* Sc$_2$Pd$_2$PBiO$_2$ [P4mm, #99]: PBEsol (remark: without LO-TO splitting) highest Γ-point phonon frequency 544 cm⁻¹